Pb9TiO11 [P4, no. 75] by r2SCAN+rVV10 → net magnetization 0.00 μB/atom
(011)-oriented V13Re2 surface [P-1, no. 2] by r2SCAN → surface formation energy 2.96 J/m^2
Ga4SiSb2Se [I-42m] by r2SCAN+rVV10 → density ρ 5.09 g/cc, E_compound − E_competing phases 52 meV atom⁻¹, cohesive energy 3.37 eV/atom
Cd2SnGeP4 [I-4, no. 82] by r2SCAN → calculated smallest direct gap 1.01 eV
β-SrAl2O4 [P6_3, no. 173] by r2SCAN → density ρ 3.55 g/cc, E_compound − E_competing phases 7 meV atom⁻¹, cohesive energy 6.22 eV/atom
Hf3Ni3Sb4 [I-43d] by r2SCAN, at 300 K with vibrations → mean atomic volume at T = 300 K (r²SCAN, lattice vibrations included) 18.69 Å³ per atom
Sr2B2O5 [P2_1/c, no. 14] by r2SCANh → E_f -3.04 eV/atom
Tb2S3 [Pnma, no. 62] by HSE06+D3 → average volume per atom 20.7 Å³ per atom
Ta2ReB2 [P4/mbm, no. 127] by the Boltzmann equation for a metal (r2SCAN, scaled by Ziman's formula, with PBEsol's spin-orbit correction) → phonon contribution to the resistivity at 77 K from Ziman's formula with the r2SCAN functional and any spin-orbit coupling (SOC) correction 3.16 μΩ·cm
alpha-Na2Ti3Cl8 by r2SCAN+U → MFP above which phonons contribute half of κL at 300 K from the Boltzmann transport equation with r²SCAN+U 13.8 nm, Γ_4ph/Γ_total of heat-carrying phonons at 300 K (r2SCAN+U, BTE) 9.9 %
(01-18)-oriented ordered ZnTe0.5Se0.5 surface [R3m, no. 160] by r2SCAN → surface formation energy 0.33 J/m^2
Sr6ScAl(BO3)6 [R-3] by r2SCAN → largest principal value of the r2SCAN BTE lattice thermal conductivity tensor at 300 K 3.47 W/mK